[12̄10] symmetric tilt grain boundary with (303̄1) boundary plane in hcp Ti
functional: RPBE
remark: not checked against measurements; may depend on the cell's size
work of separation: 3.26 J/m²

Σ11 (332)[1-10] symmetric tilt grain boundary in rock-salt HfN
functional: DFT (PBEsol)
remark: not checked against measurements; the cut leaves faces that lie above the crystal's plain ones; may depend on the cell's size
work of separation: 3.98 J/m²